* D019 Mg<sub>3</sub>Y [P6<sub>3</sub>/mmc], neutral H interstitial, 24-atom cell: DFT (LDA) D(E) averaged from about 0.4 eV below to about 0.4 eV above E<sub>F</sub> 0.716 states/eV per atom